Calculated properties

According to HSE06, a Zr atom (bonded to 7 O at 1.99 to 2.70 Å; 6.2 Å from the defect's centre; 1.3 Å into the orthorhombic Hf0.5Zr0.5O2 from the interface) at interstitial H (charge +1; 2.1 Å into the amorphous SiO2 from the interface) in a stack of orthorhombic Hf<sub>0.5</sub>Zr<sub>0.5</sub>O<sub>2</sub>(100) slab supported on non-crystalline SiO<sub>2</sub> (remark: one small model of the interface; the alloy is an ordered stand-in) has an intrinsic-atomic-orbital (IAO) charge of Zr (ground state) of 1.66 e.